DFT results

At the r²SCAN+rVV10 level, the reaction O-Sb(OEt)2* + H2O + H2O → O-Sb(OH)(OEt)* + EtOH + H2O (co-reactant's ligand exchange; following O-H* + Sb(OEt)3 → O-Sb(OEt)2* + EtOH; the grafted Sb is bonded to one O of the surface) on OH-terminated α-cristobalite SiO2(101), 4.9 single SiOH/nm² (surface cell area 1.63 nm²) shows a length of the new Sb-O bond in the product of 1.96 Å.